DFT results

| Formula | Symmetry | Functional | Mean distance from Nb to its 11 nearest neighbours [Å] | Mean distance from Ta to its 11 nearest neighbours [Å] |
|---|---|---|---|---|
| TaNbMo2As8 | Pm | r²SCAN | 2.850 | 2.846 |